half-Heusler YPtBi, ε = +2% along [111], all other strain components zero / PET-MAD-S 1.6+D3(BJ) (machine-learned potential) / min. optical phonon freq. at Γ (imag. as negative) 105.2 cm⁻¹